Q: What does r²SCAN+rVV10 give for ScPdSb(110) (F-43m)/FeSe<sub>2</sub>(001) (Pnnm)?
A: The work of separation is 1.50 J/m², the shortest distance across is 2.51 Å and the interface dipole is -0.701 eV.

Q: What does r²SCAN+rVV10 with HSE06 band edges give for a Ti(0001) (P6<sub>3</sub>/mmc)/YOF(0001) (R-3m) stack (remark: this method failed a lab check: a barrier's change between two metals on one substrate)?
A: The electron barrier is 1.72 eV and the hole barrier is 4.94 eV.

Q: What does r²SCAN+rVV10 give for the Au(111)/Bi<sub>2</sub>O<sub>3</sub>(−101) (bismite structure) interface?
A: The spacing is 2.31 Å.

Task: estimate the r²SCAN+rVV10 result for Rh(111) (Fm-3m)/Sc<sub>2</sub>O<sub>3</sub>(100) (Ia-3) (remark: this method failed a lab check: work of separation).
Answer: work of separation 1.36 J/m²

Task: estimate the HSE06 + spin-orbit coupling result for the CdSTe (Te fraction 0.25)/In<sub>0.375</sub>Al<sub>0.3125</sub>Ga<sub>0.3125</sub>As interface, (110) orientation, at the in-plane lattice constant of InP (remark: this method failed a lab check: barrier for electrons).
Answer: electron barrier from the first layer into the second 0.251 eV

Q: What does DFT (r2SCAN) give for Nb3Ge on SiGe(110)?
A: The interface energy is 0.473 J/m².

Task: estimate the r²SCAN+rVV10 result for NaTmS<sub>2</sub>(10-14) (R-3m)/SnO<sub>2</sub>(100) (P4<sub>2</sub>/mnm).
Answer: work of separation 0.640 J/m², shortest distance across 2.30 Å and interface dipole -0.989 eV

Q: What does r²SCAN+rVV10 with HSE06 band edges give for the AlInN<sub>2</sub>(010) (Pmc2<sub>1</sub>) [wurtzite (10-10)]/ZnO(0001)A (P6<sub>3</sub>mc) interface, coincidence cell 3?
A: The valence offset (film less substrate) is 0.716 eV and the conduction offset (film less substrate) is 0.710 eV.

Task: estimate the r²SCAN+rVV10 result for NaCl(100) (Fm-3m)/ScN(100) (Fm-3m).
Answer: work of separation 0.327 J/m², shortest distance across 2.73 Å and interface dipole -0.499 eV

Q: What does DFT (r2SCAN) give for hexagonal GaV2C (P6_3/mmc, hexagonal)?
A: The formation energy is -0.59 eV/atom.

Q: What does r²SCAN+rVV10 give for Al<sub>2</sub>O<sub>3</sub>(100) (C2/m)/InSb(100) (F-43m)?
A: The work of separation is 0.319 J/m², the shortest distance across is 2.57 Å and the interface dipole is -0.761 eV.

Task: estimate the r²SCAN+rVV10 with HSE06 band edges result for the Sb<sub>2</sub>S<sub>3</sub>(100) (Pnma)/Pb<sub>2</sub>O<sub>3</sub>(100) (P2<sub>1</sub>/c) interface.
Answer: valence offset (film less substrate) 1.35 eV and conduction offset (film less substrate) 1.14 eV

Q: What does r²SCAN+rVV10 give for Ag(110) (Fm-3m)/Ba<sub>2</sub>Bi<sub>2</sub>O<sub>5</sub>(100) (P2<sub>1</sub>/c) (remark: this method failed a lab check: work of separation)?
A: The work of separation is 0.684 J/m².

Task: estimate the r²SCAN+rVV10 with HSE06 band edges result for a Mo(100) (Im-3m)/SrO(100) (Fm-3m) stack (remark: this method failed a lab check: a barrier's change between two metals on one substrate).
Answer: electron barrier 0.841 eV and hole barrier 3.93 eV

Task: estimate the r²SCAN+rVV10 result for Pm-3m PrHg(100) on Fm-3m RbF(100), fit 2.
Answer: shortest distance across 2.54 Å and interface dipole 3.14 eV

Q: What does r²SCAN+rVV10 with HSE06 band edges give for MgI2 on BiITe?
A: The electron barrier from the lower sheet into the upper is 2.07 eV.